First-principles data

Compound  Symmetry  Functional  Result
PtInF6  C2/m  r2SCAN+rVV10  electron effective mass 3.00 m₀
monoclinic Na2CeSc2Se6  C2/m  r2SCAN+rVV10  electron occupation of the 5d subshell per cerium atom 2.2; electron occupation of the 4f subshell per cerium atom 1.0; mean energy of the filled cerium 4f states measured from the valence band edge -0.66 eV; electron occupation of the 3d subshell per scandium atom 1.6; electron occupation of the 4p subshell per selenium atom 4.7; mean energy of the filled selenium 4p states measured from the valence band edge -1.63 eV